DFT results

Task: estimate the DFT (r2SCAN) result for C hopping between interstitial positions in cubic copper (space group Fm-3m) (path: the lowest for long-range travel) (remark: the same calculation in PBEsol missed its lab check).
Answer: lowest eigenvalue of the saddle-point elastic dipole tensor relative to the orientation-averaged ground state (positive for lattice expansion) -4.3 eV, ΔP_2 (ΔP_1 ≤ ΔP_2 ≤ ΔP_3), principal values of the saddle-point elastic dipole minus the orientation-averaged ground-state dipole, positive = expansive -2.7 eV and max. principal value of the migration dipole tensor, transition state minus orientational average of the ground state (> 0 for expansion) 12.3 eV

Task: estimate the DFT-PBEsol result for Li hopping between interstitial positions in w-aluminum nitride (path: the lowest for long-range travel along one line, charge +1) (remark: not checked against measurements).
Answer: lowest eigenvalue of the saddle-point elastic dipole tensor relative to the orientation-averaged ground state (positive for lattice expansion) -1.4 eV, ΔP_2 (ΔP_1 ≤ ΔP_2 ≤ ΔP_3), principal values of the saddle-point elastic dipole minus the orientation-averaged ground-state dipole, positive = expansive 4.4 eV and max. principal value of the migration dipole tensor, transition state minus orientational average of the ground state (> 0 for expansion) 4.4 eV